Calculated properties

r²SCAN+rVV10 gives monoclinic C20H18OS (P2_1) a nearest-neighbour C–H distance of 1.08 angstrom, a nearest-neighbour C–O distance of 1.22 angstrom, a nearest-neighbour C–C distance of 1.36 angstrom and a nearest-neighbour C–S distance of 1.70 angstrom. r²SCAN+U gives rhombohedral Na3Ce3CrO8 (R-3m) a nearest-neighbour Cr–O distance of 2.08 angstrom, a nearest-neighbour Ce–O distance of 2.33 angstrom and a nearest-neighbour Na–O distance of 2.49 angstrom. DFT-r2SCAN gives orthorhombic Ni13Ir3 (Amm2) a nearest-neighbour Ni–Ni distance of 2.46 angstrom and a nearest-neighbour Ni–Ir distance of 2.48 angstrom. r²SCAN+rVV10 gives monoclinic AsTe (C2) a nearest-neighbour As–As distance of 2.48 angstrom and a nearest-neighbour As–Te distance of 2.63 angstrom. r²SCAN+rVV10 gives monoclinic C10H16MgO14 (P2/m) a nearest-neighbour H–O distance of 0.97 angstrom, a nearest-neighbour H–C distance of 1.08 angstrom, a nearest-neighbour C–O distance of 1.23 angstrom, a nearest-neighbour C–C distance of 1.39 angstrom and a nearest-neighbour Mg–O distance of 2.04 angstrom. r²SCAN+rVV10 gives monoclinic C5H10F2N2 (C2/c) a nearest-neighbour C–H distance of 1.09 angstrom, a nearest-neighbour C–F distance of 1.40 angstrom and a nearest-neighbour C–N distance of 1.40 angstrom. DFT-r2SCAN predicts that tetragonal LaMg4Rh2 (P4_2/mnm) has a nearest-neighbour Mg–Rh distance of 2.71 angstrom and a nearest-neighbour La–Rh distance of 2.93 angstrom. r²SCAN+U+rVV10 gives Al2TiI4Br4 (C2/m) a nearest-neighbour Al–Br distance of 2.27 angstrom, a nearest-neighbour Al–I distance of 2.56 angstrom and a nearest-neighbour Ti–Br distance of 2.74 angstrom. DFT-r2SCAN predicts that hexagonal Tb3Ru4Al12 (P6_3/mmc) has a nearest-neighbour Ru–Al distance of 2.38 angstrom and a nearest-neighbour Tb–Al distance of 2.94 angstrom. r²SCAN+rVV10 gives GeAsTe (Pnna) a nearest-neighbour Ge–As distance of 2.46 angstrom and a nearest-neighbour Ge–Te distance of 2.57 angstrom. DFT-r2SCAN predicts that La2GaAl5 (Amm2) has a nearest-neighbour Al–Al distance of 2.72 angstrom, a nearest-neighbour Ga–Al distance of 2.74 angstrom, a nearest-neighbour La–Ga distance of 3.21 angstrom and a nearest-neighbour La–Al distance of 3.23 angstrom. DFT-r2SCAN gives La4YAg (P4/mmm) a nearest-neighbour La–Ag distance of 3.30 angstrom and a nearest-neighbour La–Y distance of 3.73 angstrom. DFT-r2SCAN gives orthorhombic Nb3O8 (Pmma) a nearest-neighbour Nb–O distance of 1.89 angstrom. DFT-r2SCAN gives monoclinic Ca5YS6 (C2/m) a nearest-neighbour Y–S distance of 2.78 angstrom and a nearest-neighbour Ca–S distance of 2.82 angstrom. DFT-r2SCAN predicts that Y2AuSn (Amm2) has a nearest-neighbour Au–Sn distance of 2.93 angstrom and a nearest-neighbour Y–Au distance of 2.99 angstrom. r²SCAN+U+rVV10 predicts that triclinic TlPbTiBr6 (P1) has a nearest-neighbour Ti–Br distance of 2.53 angstrom, a nearest-neighbour Pb–Br distance of 2.93 angstrom and a nearest-neighbour Tl–Br distance of 3.22 angstrom.